{"compound": "an O vacancy with added H near the interface of Hf0.5Zr0.5O2/SiO2 on Si(001)", "system": "0.1 Å into the amorphous Hf0.5Zr0.5O2 from interface 2, the first interface of SiO2 with Hf0.5Zr0.5O2", "method": "TASK", "remark": "one site in one model; shallow levels aren't counted; the passivant doesn't stay bonded at the defect; includes a wider rearrangement of the stack; its depth differs with its charge", "stable charge state q for EF = EV (Si) [e]": 3, "stable charge state at the Si CBM [e]": 1}
{"compound": "Cl-decorated O vacancy close to the interface of Si4O5N2 on Si(001)", "system": "0.3 Å deep in a-Si4O5N2, measured from interface 1", "method": "HISS", "remark": "one site in one model; shallow levels aren't counted; the passivant doesn't stay bonded at the defect; its depth differs with its charge", "stable charge state q for EF = EV (Si) [e]": 1, "stable charge state at the Si CBM [e]": -1}
{"compound": "an O vacancy with 2 N in place of 2 O beside it near the interface of Al2O3 on Si(001)", "system": "0.2 Å into the amorphous Al2O3 from interface 1, the upper (001) face of Si against Al2O3", "method": "HISS", "remark": "one site in one model; shallow levels aren't counted; includes a wider rearrangement of the stack; its rebonding leaves an atom further out short of a bond", "stable charge state q for EF = EV (Si) [e]": 2, "stable charge state at the Si CBM [e]": -2}
{"compound": "near-interfacial Cu_i defect in the SiO2-on-Si(001) structure (model #2)", "system": "2.7 Å into the Si from interface 1, bonded to 1 O + 6 Si at charge +1, bonded to 1 O + 1 Si at charge -1", "method": "DFT-HSE06", "remark": "one site in one model; shallow levels aren't counted; includes a wider rearrangement of the stack; its depth differs with its charge", "stable charge state q for EF = EV (Si) [e]": 1, "stable charge state at the Si CBM [e]": -1}
{"compound": "interstitial Si near the interface of HfO2/SiO2 on Si(001)", "system": "2.2 Å into the amorphous SiO2 from interface 2, the first interface of SiO2 with HfO2, bonded to 4 O at charge +2, bonded to 2 O at charge 0", "method": "HISS", "remark": "one site in one model; shallow levels aren't counted; includes a wider rearrangement of the stack; the defect moves or rebonds away from this site; its depth differs with its charge", "stable charge state q for EF = EV (Si) [e]": 2, "stable charge state at the Si CBM [e]": 0.00}
{"compound": "missing Si atom close to the Si3N4/Si(001) heterointerface", "system": "d = 9.3 Å into Si from interface 1, 4 bonded Si neighbours", "method": "HISS", "remark": "one site in one model; shallow levels aren't counted; a nearby site is lower; a lower state of another sort isn't counted; the defect moves or rebonds away from this site; the carrier is trapped on other atoms nearby", "stable charge state q for EF = EV (Si) [e]": 1, "stable charge state at the Si CBM [e]": -2}
{"compound": "an O vacancy with added F near the interface of HfO2 on Si(001)", "system": "1.1 Å into the amorphous HfO2 from interface 1, the upper (001) face of Si against HfO2", "method": "DFT-HSE06", "remark": "one site in one model; shallow levels aren't counted; includes a wider rearrangement of the stack", "stable charge state q for EF = EV (Si) [e]": 1, "stable charge state at the Si CBM [e]": -1}